[DFT-r2SCAN] amorphous ternary oxide containing indium and gallium in a mole ratio of 1 to 5, In atom (bonded to 6 O; 4.00 Å from the defect) at an O vacancy holding one H (charge -1; as H on metal; the missing O was bonded to 3 Ga; nearest metals Ga at 1.6 Å, Ga at 1.8 Å, Ga at 2.5 Å, Ga at 3.4 Å and Ga at 3.6 Å) (remark: such values missed their lab check, which had only other elements; a learned potential made the glass; metals trap two of the electrons, and in HSE06 such forms are almost never as stable as charge +1; the sign means little, as η is near 1): quadrupole coupling C_Q of ¹¹⁵In = 212 MHz, field-gradient asymmetry η = 0.94
[RPBE on rescaled r²SCAN geometries] an extra He atom in amorphous W2N, in one cell, at the highest saddle of the easiest endless path, with nearby atoms W 1.74, N 1.86, N 1.98 Å away, without zero-point energy (remark: not checked against measurements; for H in metallic glasses such barriers are mostly above the measured ones; a learned potential made the glass): activation energy of permeation (per atom, from He gas) = 4.37 eV, activation energy of diffusion = 3.34 eV
[r²SCAN+rVV10//rev-vdW-DF2] Mo(C6H6)2 adsorbed on the Mo-precovered (19.4 nm⁻²), Si-terminated (112) surface of tetragonal MoSi2, simulation cell of 1.65 nm² in the surface plane (remark: the same calculation in rev-vdW-DF2 missed its lab check on clean surfaces; the surface itself rearranges; an adsorbed state may be short-lived): adsorption energy (negative if bound) = -7.21 eV
[harmonic transition-state theory on optB88-vdW//rev-vdW-DF2] step cyclo[CH(SiCl2)CHCHCHCH]* → cyclo[CH(SiCl)CHCHCHCH]* + Cl* on silicon-terminated C49-TiSi2(021) (axes a < c < b) (remark: the same calculation in rev-vdW-DF2 missed its lab check on barriers): log10 of the forward rate constant in s⁻¹ (200 °C) = 9.4, log10 of the forward rate constant in s⁻¹ (300 °C) = 10.0, log10 of the forward rate constant in s⁻¹ (400 °C) = 10.4, log10 of the backward rate constant in s⁻¹ (300 °C, per site at unit coverages) = 5.2